| compound | system | method | remark | result |
|---|---|---|---|---|
| a-AlN | reaction Al-N + H2O → Al-OH + H-N of one molecule with one Al-N bond, at one 2.04 Å bond picked for a low transition state, with the attacked Al bonded to 4 N, and the leaving N to 4 Al at angles of 87°, 114° and 116° to the bond, with the molecule beside it, before it reacts | r2SCAN+rVV10 | a learned potential made the glass | Bader charge of the attacked Al 2.43 e; Bader charge of the leaving N -2.37 e; Bader charge of the molecule's O -1.45 e; Bader charge of the transferred H 0.63 e |
| amorphous Al2O3 | reaction Al-O + HBr → Al-Br + H-O of one molecule with one Al-O bond, at one 1.79 Å bond picked as typical, with the attacked Al bonded to 4 O, and the leaving O to 3 Al at angles of 125° and 134° to the bond, before the molecule comes | r2SCAN+rVV10 | a learned potential made the glass | Bader charge of the attacked Al 2.49 e; Bader charge of the leaving O -1.67 e |